Simulation summary

* ScRu2Sb2 in I4/mmm: r2SCAN calculated energy gap 0.00 eV
* RaAs2O6 in P-31m, +2.4% uniaxial strain along [1-100], other dimensions held: HSE06 calculated energy gap 4.89 eV
* BeCu2SiTeSe3 in P1, no. 1, ordered, space group P1, 67% unlike pairs: PBEsol+D3 calculated energy gap 0.81 eV
* CaLaRh4Ge4 in P4/mmm, no. 123: HSE06 calculated energy gap 0.00 eV
* CSi4 in Imm2, no. 44, (001) in-plane biaxial strain of +4.5%: MS-PBEl calculated energy gap 0.00 eV; vs experiment: Si0.8C0.2 (alloy, amorphous): band gap = 2.0 eV (film, plasma-deposited from SiH4 and C2H4)
* Mg2BeCd3Te6 in P3m1, no. 156, (0001) in-plane biaxial strain of -0.5%: HSE06 calculated energy gap 1.97 eV
* Zn2LaBiO6 in R-3, no. 148: DD-r²SCANH calculated energy gap 4.20 eV
* MnP-type PdGe, under 7.5 GPa: PBEsol+DMFT calculated energy gap 0.00 eV
* Cu2TiSeTe2 in Cmc21, no. 36, -1% uniaxial deformation along [010]: HSE06 calculated energy gap 0.00 eV
* Te2Se in P-3m1, no. 164: HSE06+D3(BJ) calculated energy gap 0.00 eV
* B2Cl3I3 in P-6, at 0.5 GPa: B3LYP calculated energy gap 3.96 eV
* ordered Sn3CdTe0.5Se3.5 in I4/mmm, no. 139, lattice fixed to that of Sn6Ge2TeSe7: r2SCAN calculated energy gap 0.00 eV
* Cu3Au-type PdCu3, -1.5% uniaxial deformation along [110]: OFR2 calculated energy gap 0.00 eV; vs experiment: unstrained PdCu3 (Fm-3m): band gap = 0 eV (a metal, no gap)
* ZnWO4 in I41/a, no. 88: revPBE0 calculated energy gap 4.42 eV
* Ba3FeSb2O6 in P-3m1, no. 164: HSE06 calculated energy gap 0.00 eV
* CaTa7O9 in P4/mmm: rSCAN calculated energy gap 0.00 eV
* TiNb2 in Cmcm, -2% biaxial strain in the (100) plane: HSE06 calculated energy gap 0.00 eV
* ScAgV2O7 in C2: r²SCAN-L calculated energy gap 1.90 eV
* UNi6Ge6 in P6/mmm: PBEsol+SOC calculated energy gap 0.00 eV
* C6H8N2Se2 in P21/c: HISS (remark: doubtful: the k-mesh, or the interpolation on it, may be too coarse) calculated energy gap 0.51 eV
* Ag3AuSb4Te4 in P-1, no. 2, ordered, space group P-1, 50% unlike pairs: HSE06 calculated energy gap 0.00 eV
* PtAuO2 in P2/m, no. 10, ε = -3% along [001], all other strain components zero: r2SCAN calculated energy gap 0.00 eV
* GaSb in I-4m2, no. 119: HSE06 calculated energy gap 0.00 eV; vs experiment: GaSb (cubic, F-43m): band gap = 0.7 eV (300 K)
* Na2SeO4 in Cmcm, no. 63: HSE06@PBE calculated energy gap 5.34 eV